According to PBE, intermetallic W₃Ta in P2/m has a lowest optical phonon frequency at Γ (imaginary shown as negative) of 143.2 cm-1.

At the LDA level, WC-type niobium mononitride (remark: doubtful: it includes the strain energy of another functional's geometry) shows a total-energy difference E − E_P63/mmc of -26.67 meV per atom.

At the PBE+D3(BJ) level, Al4Te2SeS in P3 shows a volume of 26.5 Å3/atom.

At the SevenNet-l3i5 (machine-learned potential) level, Al4HfZrC5 in R3m (-2% biaxial strain in the (0001) plane) shows a volume of 11.7 Å3/atom.

According to PBE+D3, Ga2B3N4P in R3m (remark: doubtful: it includes the strain energy of another functional's geometry) has an E_f of -0.53 eV per atom.

According to MACE-MPA-0 (machine-learned potential), K₂ZnC₂O₆ in R-3m (remark: without LO-TO splitting) has an ω_max(Γ) of 1329 cm-1.

At the SevenNet-0 (machine-learned potential) level, Cs₃PBr₆ in Fm-3m shows an E_f of -1.25 eV per atom.

According to PBEsol, BVO in P4/nbm (+0.8% [100] uniaxial strain) has a c lattice constant of 4.784 Å, a density of 7.168 g cm⁻³, an average distance from each atom to its closest neighbor of 1.849 Å, a minimum first-shell distance around Bi of 2.437 Å, a distance from bismuth to the furthest atom in its first coordination sphere of 2.457 Å and a mean transverse normal strain of -0.255 %. As measured, unstrained BiVO4 (pucherite, Pbcn) has a density of 6.69 g/cm³.

According to PBEsol, intermetallic MnCoPdNi in Pmmm ((001) in-plane biaxial strain of +1%) has a magnetization M of 1.41 μB/atom.

According to LDA, a sheet of cobalt chromium chloride (CoCrCl₆) (uniaxial strain of +4% parallel to the shortest primitive vector) has a highest spin magnetic moment among all atomic sites of 2.691 μB.

According to WC, tetrataenite (NiFe) (initialized in the P4/mmm phase) has a D(E) averaged from about 0.2 eV below to about 0.2 eV above EF of 0.642 states/eV per atom, a mean carrier speed at the Fermi energy of 4.544 10⁵ m/s, a spin polarisation near the Fermi level of -25.27 % and a highest spin magnetic moment among all atomic sites of 2.525 μB. In the lab, Fe0.5Ni0.5 (alloy, Fm-3m) shows an ordered moment of 2.54 μB (single crystal, for Fe, 300 K, disordered, neutron scattering).

At the optB88-vdW level, TiSiC2 in P3m1 (+3% biaxial strain in the (0001) plane, other dimensions held) (remark: doubtful) shows an electron band mass of 0.90 mₑ.